Computed values

| crystal | system | method | remark | quadrupole coupling C_Q of ⁷¹Ga [MHz] | field-gradient asymmetry η |
|---|---|---|---|---|---|
| melt-quenched amorphous InGaZnO4 (quench rate 270 K/ps) | Ga atom (with a share of the trapped electrons; neighbours O at 1.85, 1.98, 2.02 and 2.20 Å; nearest metal In at 2.74 Å; 1.72 Å from the defect) at an O vacancy (charge 0; the missing O was bonded to 1 In, 2 Ga and 1 Zn; nearest metals In at 1.2 Å, Ga at 1.7 Å, Ga at 2.3 Å, Zn at 2.6 Å and In at 3.6 Å) | HSE06 on r²SCAN geometries | such values missed their lab check; a learned potential made the glass | -20.8 | 0.22 |